First-principles data

When the (100) facet of CdCs2GeTe4 (C2/c, #15) is calculated with r2SCAN+rVV10, the specific surface energy is 0.26 J/m2.

We ran r2SCAN meta-GGA on the (10-11) facet of intermetallic Cs4MgBi2 (R-3m, #166) and found that its specific surface energy is 0.13 J/m2.

When the (10-10) facet of intermetallic Nb3Mo4 (R-3m, #166) is calculated with r2SCAN meta-GGA, the specific surface energy is 3.04 J/m2.

When the (1-31) facet of ordered Hf0.875Zr0.125O2 (P-1, #2) is calculated with r2SCAN meta-GGA, the specific surface energy is 1.45 J/m2.

We ran r2SCAN meta-GGA on the (100) facet of BeCN2 (Cmc2_1, #36) and found that its specific surface energy is 0.46 J/m2.

When the (111) surface of Fe3Co4Ni8Ga (I4/mmm) is calculated with r2SCAN meta-GGA, the specific surface energy is 2.18 J/m2.

When the (001) surface of NiGa2O4 (Imma) is calculated with r2SCAN+U, the specific surface energy is 1.55 J/m2.

We ran r2SCAN+rVV10 on the (001) facet of BiCl2O4YZr (I4mm, #107) (remark: may be polar) and found that its specific surface energy is 0.34 J/m2.

When the (210) facet of BF4NO (Pnma, #62) is calculated with r2SCAN+rVV10, the specific surface energy is 0.20 J/m2.

When the (12-38) facet of intermetallic TiTaReOs (R-3m, #166) is calculated with r2SCAN meta-GGA, the specific surface energy is 3.54 J/m2.

When the (01-11) facet of Ba4Nb4O24Pb3Ti4 (P-3m1, #164) is calculated with r2SCAN meta-GGA, the specific surface energy is 1.03 J/m2.

We ran r2SCAN meta-GGA on the (210) facet of intermetallic Fe2MnGa (Fm-3m, #225) and found that its specific surface energy is 1.76 J/m2.

When the (118) surface of Ba2Ca2Zn3As3F5 (P4/nmm) is calculated with r2SCAN meta-GGA, the specific surface energy is 0.65 J/m2.

When the (210) facet of ordered Sr2Zr0.75Ti0.25GeO6 (Pm-3m, #221) is calculated with r2SCAN meta-GGA, the specific surface energy is 1.48 J/m2.

We ran r2SCAN meta-GGA on the (111) surface of Cs6ZnTl6Ge6 (Pa-3) and found that its specific surface energy is 0.14 J/m2.

We ran r2SCAN+rVV10 on the (010) facet of magnesium aluminum telluride (MgAl2Te4) (Amm2, #38) and found that its specific surface energy is 0.37 J/m2.

When the (001) facet of B2LaN3 (P2_1, #4) is calculated with r2SCAN meta-GGA, the specific surface energy is 1.17 J/m2.

When the (012) facet of GdH2O2Y (Pmc2_1, #26) is calculated with r2SCAN meta-GGA, the specific surface energy is 0.80 J/m2.

When the (01-12) facet of lead titanium tin oxide (PbTi2SnO6) (R3m, #160) is calculated with r2SCAN meta-GGA (remark: may be polar), the specific surface energy is 0.94 J/m2.

When the (100) facet of silver zinc fluoride (AgZnF5) (C2/c, #15) is calculated with r2SCAN meta-GGA, the specific surface energy is 0.30 J/m2.

When the (21-31) facet of intermetallic ZrNb6 (R-3, #148) is calculated with r2SCAN meta-GGA, the specific surface energy is 2.22 J/m2.

When the (001) facet of ordered Ta1.25Nb0.75O3 (P1, #1) is calculated with r2SCAN meta-GGA, the specific surface energy is 1.08 J/m2.

We ran r2SCAN meta-GGA on the (107) facet of intermetallic WMo2Tc3Al (P4/mmm, #123) and found that its specific surface energy is 2.92 J/m2.

We ran r2SCAN+U on the (010) facet of copper tantalum oxide (Cu2Ta4O11) (Cc, #9) and found that its specific surface energy is 1.09 J/m2.

We ran r2SCAN meta-GGA on the (110) facet of tungsten phosphide (WP) (P4_2mc, #105) and found that its specific surface energy is 2.00 J/m2.

When the (101) facet of AgLiS4SiSr (I-4, #82) is calculated with r2SCAN+rVV10, the specific surface energy is 0.70 J/m2.

We ran r2SCAN meta-GGA on the (11-22) facet of As2MgO6 (P-31m, #162) and found that its specific surface energy is 1.14 J/m2.

When the (331) facet of intermetallic VFe3 (Fm-3m, #225) is calculated with r2SCAN meta-GGA, the specific surface energy is 2.70 J/m2.

We ran DFT (PBEsol) on the (010) facet of intermetallic BaAg8 (Imm2, #44) and found that its specific surface energy is 0.75 J/m2.

We ran r2SCAN meta-GGA on the (100) facet of potassium thallium rhenium oxide (KTlRe2O8) (I-4, #82) and found that its specific surface energy is 0.26 J/m2.

We ran r2SCAN meta-GGA on the (011) facet of tantalum vanadium iridium germanide (Ta2VIr3Ge3) (Imm2, #44) (remark: may be polar) and found that its specific surface energy is 2.57 J/m2.

When the (110) facet of Ge2Si8Ta2W3 (I4/mmm, #139) is calculated with r2SCAN+rVV10, the specific surface energy is 2.52 J/m2.